Calculated properties

compound	space group	case	theory	HSE06 ionisation potential (IP) [eV]	EA (HSE06) [eV]
Mg3MoO6	#148	(01-12) surface	HSE06, as a correction to r²SCAN	6.91	3.09
BaZnO2	P3121	(01-12) surface	HSE06, as a correction to r²SCAN	5.84	1.90